Q: What does r²SCAN+rVV10 give for ZrO2:Ti (Pca2₁, Ti on 6.25% of cation sites) ((111) film at +3% biaxial strain, one quasi-random Zr30Ti2O64 cell) (remark: the polar phase is strongly distorted)?
A: The average Bader charge per Ti atom is 2.36 e, the average Bader charge per Zr atom is 2.69 e and the average Bader charge per O atom is -1.33 e.

Task: estimate the r²SCAN+rVV10 result for polar orthorhombic (Pca21) Hf0.5Zr0.5O2 with Ti on 6.25% of the cation sites ((001) film at +1% biaxial strain, one quasi-random Hf15Zr15Ti2O64 cell).
Answer: average Bader charge per Ti atom 2.36 e, average Bader charge per Hf atom 2.73 e, average Bader charge per Zr atom 2.69 e and average Bader charge per O atom -1.34 e